Q: What does r2SCAN molecular dynamics give for the recoil ejection of Mo from the surface of initially bare Mo(110), then modified (added N: 3.6 per nm²) (kick along the outward normal to the Mo atom, which has 10 Mo-Mo and 1 Mo-N bonds to the surface and lies 1.08 Å below the highest atom, 0.84 nm² cell at 0 K, one trajectory after a recoil of 11.49 eV)?
A: The rise of the Mo (at 100.73 fs) is 3.50 Å, the rise of the Mo (at 131.6 fs) is 4.03 Å, the rise of the Mo (at 170.08 fs) is 4.50 Å and the rise of the Mo (at 226.22 fs) is 5.02 Å.